Calculated properties

cubic CsKLiGaF6 in F-43m, #216 | r²SCAN | theoretical density 4.25 g/cm^3 | formation energy with respect to competing phases 55 meV per atom | cohesive energy per atom 4.17 eV atom⁻¹
K2Na(BF4)3 in P21 | r2SCAN+rVV10 | theoretical density 2.30 g/cm^3 | formation energy with respect to competing phases 41 meV per atom | cohesive energy per atom 5.02 eV atom⁻¹
NaCaCu2Sb4 in P4mm | GGA-PBEsol | theoretical density 6.10 g/cm^3 | electronic density of states at the Fermi level N(E_F) 0.55 per eV per atom
Li3VO4 in Pmn21 | r²SCAN | theoretical density 2.69 g/cm^3 | formation energy with respect to competing phases -154 meV per atom | cohesive energy per atom 5.15 eV atom⁻¹
Ba2B6O9(OH)4 in P21 | r²SCAN | theoretical density 3.69 g/cm^3 | formation energy with respect to competing phases -9 meV per atom | cohesive energy per atom 5.94 eV atom⁻¹
hexagonal lithium disulfide in P6_3/mmc, #194 | r2SCAN+rVV10 | theoretical density 2.01 g/cm^3 | formation energy with respect to competing phases 56 meV per atom | cohesive energy per atom 3.43 eV atom⁻¹
rhombohedral Na3ZrSbO6 in R-3c, #167 | r²SCAN | theoretical density 4.25 g/cm^3 | formation energy with respect to competing phases 196 meV per atom | cohesive energy per atom 4.75 eV atom⁻¹
monoclinic Cs2SrGeO4 in P2_1/m, #11 | r²SCAN | theoretical density 4.86 g/cm^3 | formation energy with respect to competing phases -20 meV per atom | cohesive energy per atom 4.51 eV atom⁻¹
rhombohedral BiInSe3 in R3m, #160 | r²SCAN | theoretical density 6.57 g/cm^3 | formation energy with respect to competing phases 14 meV per atom | cohesive energy per atom 3.00 eV atom⁻¹
tetragonal LaGaOI2 in P4/nmm, #129 | rev-vdW-DF2 | theoretical density 5.54 g/cm^3
trigonal tantalum monohydride in P3_121, #152 | GGA-PBEsol | theoretical density 15.05 g/cm^3 | electronic density of states at the Fermi level N(E_F) 0.27 per eV per atom; vs experiment: TaH (phase not stated): density 15.1 g/cm³ (298 K)
CsAu in Pm-3m | r2SCAN+rVV10 | theoretical density 7.45 g/cm^3 | formation energy with respect to competing phases -20 meV per atom | cohesive energy per atom 2.61 eV atom⁻¹; vs experiment: density 7.065 g/cm³ (CsCl type)
monoclinic NaAlBrCl3 in Cm, #8 | r2SCAN+rVV10 | theoretical density 2.43 g/cm^3 | formation energy with respect to competing phases 26 meV per atom | cohesive energy per atom 3.54 eV atom⁻¹
trigonal MnVTe2 in P-3m1, #164 | r2SCAN+rVV10 | theoretical density 6.43 g/cm^3 | formation energy with respect to competing phases 6 meV per atom | cohesive energy per atom 3.94 eV atom⁻¹
hexagonal Mg2PtP in P6_3/mmc, #194 | GGA-PBEsol | theoretical density 6.80 g/cm^3 | electronic density of states at the Fermi level N(E_F) 0.41 per eV per atom
monoclinic BaLaF5 in Cm, #8 | r²SCAN | theoretical density 5.62 g/cm^3 | cohesive energy per atom 5.84 eV atom⁻¹
trigonal ZrNbO3(PO4) in P-3, #147 | r²SCAN | theoretical density 2.98 g/cm^3 | formation energy with respect to competing phases 68 meV per atom | cohesive energy per atom 6.49 eV atom⁻¹
tetragonal PbGa2S4 in I-4, #82 | r²SCAN | theoretical density 4.63 g/cm^3 | formation energy with respect to competing phases 47 meV per atom | cohesive energy per atom 3.67 eV atom⁻¹; vs experiment: PbGa2S4 (orthorhombic, Fddd): density 4.8 g/cm³
LiInO2 in I41/amd | r²SCAN | theoretical density 5.86 g/cm^3 | formation energy with respect to competing phases -42 meV per atom | cohesive energy per atom 4.36 eV atom⁻¹
orthorhombic AgBiBr4 in Imma, #74 | r2SCAN+rVV10 | theoretical density 5.59 g/cm^3 | formation energy with respect to competing phases 20 meV per atom | cohesive energy per atom 2.61 eV atom⁻¹
tetragonal MgAu2P4 in I4_1/a, #88 | r²SCAN | theoretical density 5.80 g/cm^3 | formation energy with respect to competing phases 138 meV per atom | cohesive energy per atom 3.34 eV atom⁻¹
K2NiF4-type barium orthoplumbate | r²SCAN | theoretical density 7.29 g/cm^3 | formation energy with respect to competing phases -23 meV per atom | cohesive energy per atom 4.82 eV atom⁻¹; vs experiment: density 7.34 g/cm³ (tetragonal)
hexagonal Mg2Ir3Sn in P6_3/mmc, #194 | r²SCAN | theoretical density 11.83 g/cm^3 | formation energy with respect to competing phases 154 meV per atom | cohesive energy per atom 4.95 eV atom⁻¹ | electronic density of states at the Fermi level N(E_F) 0.73 per eV per atom
orthorhombic BiTe2Se in Cmcm, #63 | r2SCAN+rVV10 | theoretical density 7.76 g/cm^3 | formation energy with respect to competing phases 128 meV per atom | cohesive energy per atom 2.68 eV atom⁻¹ | electronic density of states at the Fermi level N(E_F) 0.30 per eV per atom